compound	space group	functional	V/N [Å^3/atom]
zirconium(IV) carbonate	No. 38	r2SCAN+rVV10	13.6